Simulation summary

formula; symmetry; case; functional; remark; E_form [eV]
MgCd2Zn3Te6; Pmm2, No. 25; neutral point defect V_Zn (site 2 of 3), 24-atom supercell, referenced to the pure elements; PBEsol; -; 2.38
CaB2H8; P4_2/m, No. 84; neutral point defect Li_i, 44-atom supercell, referenced to the pure elements; HSE06; doubtful: it includes the strain energy of another functional's geometry; 1.50
CaIr2Sn2; P4/nmm, No. 129; neutral point defect Sn_Ir (5-fold site), 30-atom supercell, referenced to the pure elements; optB86b-vdW; doubtful: it includes the strain energy of another functional's geometry; 1.05
Cs2Ga3; Fmmm, No. 69; neutral point defect F_i, Cs-rich limit, 30-atom supercell; BEEF-vdW; doubtful: it includes the strain energy of another functional's geometry; -4.23